Calculated properties

r2SCAN gives Mg3Ni2Si2 (Immm) (elements: metals) a lowest antisite pair formation energy of -0.15 eV.